DFT results

Crystal, Case, Method, Remark, Result
decomposition of surface-bound MoBr4 to surface-bound MoBr3 and Br on Mo(110) with 8.0 coadsorbed N atoms per nm², cell cross-section 1.12 nm^2, r2SCAN+rVV10//rev-vdW-DF2, "the same calculation in rev-vdW-DF2 missed its lab check on clean surfaces' barriers; an adsorbed state may be short-lived; the saddle has no imaginary mode on a rigid slab; the layer rearranges into a higher form than its reference, and a lower one may exist", reverse activation barrier from the separately adsorbed products 0.78 eV
the reaction Si2H6* → SiH3SiH2* + H* on Rh(111) precovered with 9.9 Si per nm², 1.01 nm² cell, RPBE//rev-vdW-DF2, -, reverse activation barrier from the separately adsorbed products 1.25 eV; energy of the transition state relative to the gas-phase reactant 0.48 eV
reaction NH3* → NH2* + H* on Ru(0001) precovered with 2.9 tmm per nm², "1.02 nm² cell, tmm: trimethylenemethane", RPBE//rev-vdW-DF2, -, "reverse activation barrier from the separately adsorbed products 1.36 eV; energy of the transition state relative to the gas-phase reactant 1.78 eV; energy of the transition state less that on the clean surface, both relative to the gas 1.05 eV"